gas-phase dissociative electron attachment e⁻ + MeSH → SMe⁻ + H, parent molecule: methanethiol by r2SCAN-D4//ωB97X-D3(BJ) (remark: not checked against measurements) → 0 K thermochemical threshold energy 1.85 eV
dissociative electron ionisation of an isolated AlClBr molecule giving neutral AlBr, Cl⁺ and 2 outgoing electrons by ωB97M-V//ωB97X-D3(BJ) (remark: not checked against measurements) → 0 K thermochemical threshold energy 15.86 eV
dissociative (e,2e) ionization of gas-phase Mo(CO)5(N2) to CO⁺ and neutral Mo(CO)4(N2) by B2GP-PLYP-D3(BJ)//ωB97X-D3(BJ) (remark: not checked against measurements) → 0 K thermochemical threshold energy 15.74 eV
the gas-phase dissociative electron attachment e⁻ + AlH(SH) → AlH + SH⁻ by CCSD(T)//ωB97X-D3(BJ) (remark: not checked against measurements) → 0 K thermochemical threshold energy 0.34 eV
dissociative electron ionisation of an isolated H<sub>2</sub>O molecule giving neutral OH, H⁺ and 2 outgoing electrons by B2GP-PLYP-D3(BJ)//ωB97X-D3(BJ) (remark: not checked against measurements) → 0 K thermochemical threshold energy 18.50 eV
gas-phase ion-pair formation e⁻ + HfF3(NMe2) → HfF3⁺ + NMe2⁻ + e⁻ by CCSD(T)//ωB97X-D3(BJ) (remark: not checked against measurements) → 0 K thermochemical threshold energy 11.68 eV
gas-phase DI channel e⁻ + ClCO → 2e⁻ + CO⁺ + Cl by ωB97M-V//ωB97X-D3(BJ) (remark: not checked against measurements) → 0 K thermochemical threshold energy 14.51 eV
gas-phase ion-pair formation e⁻ + SiH(OMe)2 → SiH(OMe)⁻ + OCH3⁺ (rearranged) + e⁻ by PBE0-D3(BJ)//ωB97X-D3(BJ) (remark: not checked against measurements) → 0 K thermochemical threshold energy 10.15 eV
the gas-phase dissociative ionization e⁻ + Ni(MeCp) → Ni⁺ + MeCp + 2 e⁻ by PBE0-D3(BJ)//ωB97X-D3(BJ) (remark: not checked against measurements) → 0 K thermochemical threshold energy 10.38 eV
the gas-phase dissociative electron attachment e⁻ + Al(tBu) → Al + tBu⁻ by r2SCAN-D4//ωB97X-D3(BJ) (remark: not checked against measurements) → 0 K thermochemical threshold energy 2.37 eV
gas-phase DEA channel AuCl(NH<sub>3</sub>) + e⁻ → Au(NH<sub>3</sub>)⁻ (as loosely bound fragments) + Cl by ωB97M-V//ωB97X-D3(BJ) (remark: not checked against measurements; unsure, as CCSD(T) disagrees) → 0 K thermochemical threshold energy 2.71 eV
gas-phase DI channel e⁻ + GeCl<sub>4</sub>(NH<sub>3</sub>) → 2e⁻ + GeCl<sub>3</sub>(NH<sub>3</sub>)⁺ + Cl by PBE0-D3(BJ)//ωB97X-D3(BJ) (remark: not checked against measurements) → 0 K thermochemical threshold energy 9.82 eV
the gas-phase dissociative ionization e⁻ + CHFClBr → CHClBr⁺ + F + 2 e⁻ by ωB97M-V//ωB97X-D3(BJ) → 0 K thermochemical threshold energy 12.76 eV
the gas-phase dissociative electron attachment e⁻ + AlMe(NEt2) → AlMe + NEt2⁻ by r2SCAN-D4//ωB97X-D3(BJ) (remark: not checked against measurements) → 0 K thermochemical threshold energy 1.84 eV
gas-phase dissociative electron attachment e⁻ + GeHMe2Cl → GeHMe2⁻ + Cl by PBE0-D3(BJ)//ωB97X-D3(BJ) (remark: not checked against measurements) → 0 K thermochemical threshold energy 3.17 eV
gas-phase dissociative electron attachment e⁻ + AlBr3(PMe3) → AlBr2(PMe3) + Br⁻ by ωB97M-V//ωB97X-D3(BJ) (remark: not checked against measurements) → 0 K thermochemical threshold energy 1.32 eV
dissociative attachment of a free electron to FSO3H (gas phase, products OSFO2⁻ and H), parent molecule: fluorosulfonic acid by ωB97M-V//ωB97X-D3(BJ) (remark: not checked against measurements) → 0 K thermochemical threshold energy -0.52 eV
gas-phase dissociative ionization e⁻ + Sn(tBu)(NMe2)2 → Sn(NMe2)2 + tBu⁺ + 2 e⁻ by r2SCAN-D4//ωB97X-D3(BJ) (remark: not checked against measurements) → 0 K thermochemical threshold energy 7.25 eV
the gas-phase dissociative ionization e⁻ + SiH2(OiPr) → SiH2⁺ + OiPr + 2 e⁻ by r2SCAN-D4//ωB97X-D3(BJ) (remark: not checked against measurements) → 0 K thermochemical threshold energy 12.79 eV
gas-phase dissociative ionization e⁻ + Ni(CO)2(thf) → Ni(CO)2⁺ + THF + 2 e⁻, thf: tetrahydrofuran by r2SCAN-D4//ωB97X-D3(BJ) (remark: not checked against measurements; the double hybrid and the other functionals disagree) → 0 K thermochemical threshold energy 9.26 eV
formation of the GeHF⁺/Cl⁻ ion pair in electron collisions with free GeHFCl molecules by PBE0-D3(BJ)//ωB97X-D3(BJ) (remark: not checked against measurements) → 0 K thermochemical threshold energy 8.82 eV
the gas-phase ion-pair formation e⁻ + V(O)Me → VMe⁺ + O⁻ + e⁻ by PBE0-D3(BJ)//ωB97X-D3(BJ) (remark: not checked against measurements; a structure keeps a stray imaginary mode) → 0 K thermochemical threshold energy 11.61 eV
gas-phase dissociative ionization e⁻ + MePO3H2 → PO(OH)2 + CH3⁺ + 2 e⁻, parent molecule: methylphosphonic acid by CCSD(T)//ωB97X-D3(BJ) (remark: not checked against measurements) → 0 K thermochemical threshold energy 13.79 eV
the gas-phase dissociative ionization e⁻ + ZnMe(SiCl3) → ZnMe + SiCl3⁺ + 2 e⁻ by PBE0-D3(BJ)//ωB97X-D3(BJ) (remark: not checked against measurements) → 0 K thermochemical threshold energy 10.94 eV